Calculated properties

substitutional Ti_Al in the a-Al2O3-based stack between TiN(001) electrodes, O excess 5.2 nm⁻², 2.2 Å from the outermost atomic plane of the electrode at interface 1, coordinated by 1 N and 5 O, 8.6×10¹³ cm⁻²; r2SCAN (remark: one site in one model; not checked against measurements); formation energy at the electrode's Fermi level (against hcp Ti and fcc Al): -0.75 eV
O on N's site in a stack of amorphous HfO2 and amorphous SiO2 between TiN(001) electrodes with 1.7 more O per nm², in the electrode's outer plane at interface 1 (with the amorphous HfO2), at a site bonded to 5 Ti, 8.6×10¹³ per cm²; r2SCAN (remark: one site in one model; not checked against measurements); E_f at the electrode's EF (O2 and N2 molecule references): -2.34 eV
nitrogen vacancy in an O-excess (4.8 nm⁻²) stack of amorphous Al2O3 between TaN(001) electrodes, in the electrode, 4.4 Å from interface 1, coordinated by 6 Ta, 8.0×10¹³ cm⁻²; HSE06 (remark: one site in one model; not checked against measurements); formation energy at the Fermi energy of the electrode, using the N2 molecule as the chemical potential reference: -0.08 eV
O vacancy in amorphous HfO2 stack with TiN(111) electrodes and 5.2 extra O per nm², within the amorphous HfO2 layer, d = 7.3 Å from the electrode's outermost plane, interface 1, 3 Hf neighbours, 8.6×10¹³ cm^-2; HSE06 (remark: one site in one model; includes a wider rearrangement of the stack; includes a false magnetism of the electrode; far spins add noise; not checked against measurements); formation energy at the Fermi energy of the electrode, using the O2 molecule as the chemical potential reference: 4.98 eV; O scavenging energy, site to electrode interstitial (negative if favorable): 5.97 eV; energy cost of moving oxygen from this site into an existing nitrogen vacancy in the electrode (negative when favourable): 0.57 eV; energy to move O from this site to the nearer interface (negative if favorable): -0.57 eV
Y substituting for Hf in amorphous HfO2 sandwiched between Ru(0001) electrodes, 2.7 Å from the outermost atomic plane of the electrode at interface 1, coordinated by 5 O and 3 Ru, 10.5×10¹³ cm⁻²; r2SCAN (remark: one site in one model; not checked against measurements); formation energy at the electrode's Fermi level (against hcp Y and hcp Hf): -0.31 eV
Nb substituting for Hf in a Ti3AlC(001)/monoclinic HfO2(001)/Ti3AlC(001) stack, 2.2 Å from the electrode's outermost atomic layer at interface 1, bonded to 6 O, 7.5×10¹³ cm⁻²; r2SCAN (remark: one site in one model; far spins add noise; not checked against measurements); formation energy at the electrode's Fermi level (against bcc Nb and hcp Hf): 2.55 eV
interstitial H in a stack of orthorhombic Hf0.5Zr0.5O2 between W(001) electrodes with 6.0 more O per nm², 3.1 Å inside the electrode from interface 2, 7.5×10¹³ per cm²; PBEsol (remark: one site in one model; not checked against measurements); formation energy at the Fermi energy of the electrode, using the H2 molecule as the chemical potential reference: 0.46 eV
lanthanum substituted for zirconium in a stack of orthorhombic Hf0.5Zr0.5O2 sandwiched between TiN(111) electrodes with 5.6 extra oxygen atoms per square nanometer, in orthorhombic Hf0.5Zr0.5O2, 5.2 Å from the outermost electrode plane at interface 1, site coordinated by 7 O, areal density 6.3×10¹³ cm⁻²; HSE06 (remark: one site in one model; run without spin; a hybrid's energy for a metal is a doubtful reference; not checked against measurements); defect formation energy at the Fermi energy of the electrode relative to double-hcp lanthanum and hcp zirconium: -0.66 eV
interstitial O in a stack of monoclinic HfO2(010) between W(110) electrodes with 5.6 more O per nm², 1.3 Å from the electrode's outer plane at interface 2, 9.4×10¹³ per cm²; HSE06 (remark: one site in one model; not checked against measurements); formation energy at the Fermi energy of the electrode, using the O2 molecule as the chemical potential reference: -3.66 eV
interstitial Cl in a stack of amorphous Al2O3 sandwiched between Mo(110) electrodes, with an excess of 6.2 O per nm², 2.2 Å from the outermost atomic plane of the electrode at interface 1, 8.9×10¹³ cm⁻²; LAK (remark: one site in one model; includes another atom's leaving its site; not checked against measurements); formation energy at the Fermi energy of the electrode, using the Cl2 molecule as the chemical potential reference: -1.04 eV
interstitial O in a stack of monoclinic HfO2(001) sandwiched between TaN(001) electrodes, 2.0 Å from the outermost atomic plane of the electrode at interface 2, 7.5×10¹³ cm⁻²; PBEsol (remark: one site in one model; not checked against measurements); formation energy at the Fermi energy of the electrode, using the O2 molecule as the chemical potential reference: -5.74 eV
Ti vacancy in a stack of amorphous SiO2 between TiN(001) electrodes with 1.7 more O per nm², in the interfacial atomic layer of the electrode at interface 1, 5 N nearest neighbours, areal density 8.6×10¹³ cm⁻²; PBEsol (remark: one site in one model; not checked against measurements); formation energy at the electrode's Fermi level (against hcp Ti): 4.13 eV
oxygen vacancy in an O-rich Mo(110)/a-SiO2/Mo(110) stack (1.8 additional O per nm²), within the amorphous SiO2 layer, d = 3.6 Å from the electrode's outermost plane, interface 1, 2 Si neighbours, 8.9×10¹³ cm^-2; r2SCAN (remark: one site in one model; includes a wider rearrangement of the stack; not checked against measurements); formation energy at the Fermi energy of the electrode, using the O2 molecule as the chemical potential reference: 5.95 eV; O scavenging energy, site to electrode interstitial (negative if favorable): 4.99 eV; energy to move O from this site to the nearer interface (negative if favorable): 1.82 eV
an O vacancy in a stack of amorphous ZrO2 between Pt(111) electrodes, 2.1 Å from the electrode's outer plane at interface 1, at a site bonded to 1 Pt + 3 Zr, 9.9×10¹³ per cm²; PBEsol (remark: one site in one model; includes a wider rearrangement of the stack; not checked against measurements); formation energy at the Fermi energy of the electrode, using the O2 molecule as the chemical potential reference: 1.98 eV; O scavenging energy, site to electrode interstitial (negative if favorable): 3.05 eV; energy to move O from this site to the nearer interface (negative if favorable): 0.41 eV
interstitial C in a stack of amorphous SiO2 between Ru(0001) electrodes with 1.1 more O per nm², 1.0 Å from the electrode's outer plane at interface 1, 10.5×10¹³ per cm²; LAK (remark: one site in one model; not checked against measurements); formation energy at the electrode's Fermi level (against graphite): 0.19 eV
O interstitial in a metal–insulator–metal stack of amorphous HfO2 with Pt(111) electrodes, 9.3 Å off the electrode's outermost plane at interface 2, located in a-HfO2, 9.9×10¹³ per cm²; LAK (remark: one site in one model; the defect moves or rebonds away from this site; includes another atom's leaving its site; includes a wider rearrangement of the stack; run without spin; only one void was searched; not checked against measurements); formation energy at the Fermi energy of the electrode, using the O2 molecule as the chemical potential reference: -0.43 eV
Al on Ti's site in a stack of monoclinic ZrO2(010) between TiN(001) electrodes, in the electrode's outer plane at interface 1, at a site bonded to 5 N + 1 O, 9.2×10¹³ per cm²; LAK (remark: one site in one model; not checked against measurements); formation energy at the electrode's Fermi level, against fcc Al and hcp Ti: 1.45 eV
an N vacancy in a stack of amorphous SiO2 between TaN(001) electrodes with 4.0 more O per nm², 4.4 Å inside the electrode from interface 1, at a site bonded to 6 Ta, 8.0×10¹³ per cm²; HSE06 (remark: one site in one model; not checked against measurements); formation energy at the Fermi energy of the electrode, using the N2 molecule as the chemical potential reference: -0.13 eV
Al substituting for Si in a stack of amorphous SiO2 sandwiched between W(110) electrodes, with 1.8 nm⁻² of excess O, within the amorphous SiO2 layer, d = 3.0 Å from the electrode's outermost plane, interface 1, 4 O neighbours, 8.8×10¹³ cm^-2; HSE06 (remark: one site in one model; includes another atom's leaving its site; includes a wider rearrangement of the stack; a hybrid's energy for a metal is a doubtful reference; not checked against measurements); formation energy at the electrode's Fermi level (against fcc Al and Si): -2.07 eV
N_O in the TiN(001)/a-Ta2O5/TiN(001) stack, 2.1 Å from the outermost atomic plane of the electrode at interface 1, coordinated by 2 Ta and 1 Ti, 8.6×10¹³ cm⁻²; PBEsol (remark: one site in one model; not checked against measurements); E_f at the electrode's EF (N2 and O2 molecule references): 2.64 eV
Si on Mo's site in a stack of monoclinic HfO2(010) between Mo(110) electrodes with 5.6 more O per nm², interface 1, electrode-side interfacial plane, coordination 9 Mo + 2 O, 9.4×10^13 cm^-2; LAK (remark: one site in one model; includes another atom's leaving its site; includes a wider rearrangement of the stack; not checked against measurements); formation energy at the electrode's Fermi level (against Si and bcc Mo): -0.67 eV
Si substituting for Al in amorphous Al2O3 sandwiched between Ru(0001) electrodes, 2.4 Å from the outermost atomic plane of the electrode at interface 1, coordinated by 3 O and 2 Ru, 10.5×10¹³ cm⁻²; HSE06 (remark: one site in one model; run without spin; a hybrid's energy for a metal is a doubtful reference; not checked against measurements); formation energy at the electrode's Fermi level (against Si and fcc Al): 0.95 eV